When EuYPd₂ (space group Amm2) is calculated with r2SCAN, the shortest Pd–Pd distance is 2.86 Å, the first-neighbor distance r(Eu–Pd) is 3.00 Å and the first-neighbor distance r(Y–Pd) is 3.00 Å.
When (C₄H₁₀O₂N)Cl·H₂O (space group P1) is calculated with r2SCAN+rVV10, the first-neighbor distance r(H–O) is 0.98 Å, the first-neighbor distance r(H–N) is 1.03 Å, the first-neighbor distance r(C–H) is 1.08 Å, the first-neighbor distance r(C–O) is 1.21 Å and the first-neighbor distance r(H–Cl) is 2.16 Å.
We ran r2SCAN on LaZrGe₃ (space group P6₃/mmc) and found that its shortest Ge–Ge distance is 2.52 Å, its first-neighbor distance r(Zr–Ge) is 2.74 Å and its first-neighbor distance r(La–Ge) is 3.25 Å.
When BiCmV₂O₈ (space group I4̄m2) is calculated with r2SCAN, the first-neighbor distance r(V–O) is 1.71 Å, the first-neighbor distance r(Bi–O) is 2.39 Å and the shortest Cm–O bond length is 2.39 Å.
We ran r2SCAN on La₃NiGa₂ (space group Pnma) and found that its first-neighbor distance r(Ni–Ga) is 2.59 Å and its first-neighbor distance r(La–Ni) is 2.92 Å.
We ran r2SCAN+rVV10 on LiBrF₆ (space group C2/m) and found that its first-neighbor distance r(Br–F) is 1.87 Å and its first-neighbor distance r(Li–F) is 1.99 Å.
We ran r2SCAN on NaAmIrH₆ (space group F4̄3m) and found that its first-neighbor distance r(Ir–H) is 1.68 Å, its first-neighbor distance r(Am–H) is 2.60 Å and its first-neighbor distance r(Na–H) is 2.60 Å.
We ran r2SCAN on AgZn₃(CO₃)₄ (space group C2) and found that its first-neighbor distance r(C–O) is 1.27 Å, its first-neighbor distance r(Zn–O) is 2.02 Å and its first-neighbor distance r(Ag–O) is 2.26 Å.
We ran r2SCAN on Ba₅Au (space group Cm) and found that its first-neighbor distance r(Ba–Au) is 3.29 Å and its shortest Ba–Ba distance is 4.27 Å.
When SrFe₄As₁₂ (space group Im3̄) is calculated with r2SCAN, the first-neighbor distance r(Fe–As) is 2.38 Å and the first-neighbor distance r(Sr–As) is 3.16 Å.
We ran r2SCAN on Cs₄KHg₃F₁₂ (space group Im3̄m) and found that its first-neighbor distance r(Hg–F) is 2.12 Å, its first-neighbor distance r(K–F) is 2.51 Å and its first-neighbor distance r(Cs–F) is 3.28 Å.
We ran r2SCAN on SrPd₃Sb₂ (space group C2/m) and found that its first-neighbor distance r(Pd–Sb) is 2.60 Å, its first-neighbor distance r(Sr–Pd) is 3.27 Å and its first-neighbor distance r(Sr–Sb) is 3.32 Å.